Compound, Space group, System, Theory, Remark, ΔE relative to the P4/mmm configuration [meV/atom]
TaPt6Pb, Cmmm, Cmmm-ordered, BEEF-vdW, doubtful: it includes the strain energy of another functional's geometry, 54.37